First-principles data

## surface reaction HCOOH* → HCO* + OH* on the (0001) facet of Ru precovered with 2.5 acac nm⁻², 1.59 nm² cell, acac: acetylacetonate
harmonic transition-state theory on optB88-vdW//rev-vdW-DF2 results
remark: the same calculation in rev-vdW-DF2 missed its lab check on clean surfaces' barriers; any barrier to entering the layer is left out
common logarithm of the reaction probability per surface collision from the gas phase at 300 °C, layer blocking not included: 0.0